First-principles data

At the PBEsol level, Au₃AgSn₃ (#148) shows a formation energy of -0.11 eV per atom.
At the HSE06 level, Pd₂GeSi (#99) (remark: doubtful: it includes the strain energy of another functional's geometry) shows a formation energy of -0.54 eV per atom.
According to r²SCAN+rVV10, MoCrP₄ (#8) has a formation energy of -0.45 eV per atom.
According to PBEsol, SrRh2Sn2 (P4/nmm) has a formation energy of -0.63 eV per atom.
At the BLYP level, YScAlInN₄ (#10) (remark: doubtful: it includes the strain energy of another functional's geometry) shows a formation energy of -0.97 eV per atom.
At the HSE06 level, TaWMo2C4 (P3m1) (remark: doubtful: it includes the strain energy of another functional's geometry) shows a formation energy of -0.20 eV per atom.
According to r2SCAN, Cu₂InAlTe₄ (#121) has a formation energy of -0.39 eV per atom.
At the PBEsol level, Au₃In₃Sb (#148) shows a formation energy of -0.09 eV per atom.